First-principles data

Si, substitutional N atom complexed with a substitutional Sn atom (NSi–SnSi), 0 charge state, C_3v configuration / r2SCAN / ⟨d(N–Si)⟩ (defect N, 3 neighbors, 64-site cell, 1 k-point) 1.892 angstrom / total magnetic moment (spin contribution) 1 Bohr magnetons
4H-SiC (space group P6_3mc, No. 186), C-site N complexed with C-site N (NC–NC), 4H, q = 0, Cs symmetry / PBEsol at r²SCAN's lattice / mean bond length d_N–Si over 3 bonds of the defect N whose shortest bond to Si is the longer of the two 1.855 angstrom / mean N–Si distance over 3 neighbors of the defect N with the shorter nearest-Si distance 1.825 angstrom